1. delafossite CuAlO2 [R-3m, #166]: r2SCAN+U magnetization M 0.00 μB per atom
2. Mg2ZnTe3 [Cc, #9], gap: HSE06, wavelength: 440, thickness: 500: an independent-particle absorption spectrum (r2SCAN, shifted to HSE06's gap) calculated blueshift of the optical absorption onset from the electronic band gap 0.04 eV, n(440 nm) 2.84, birefringence (λ = 440 nm) 0.031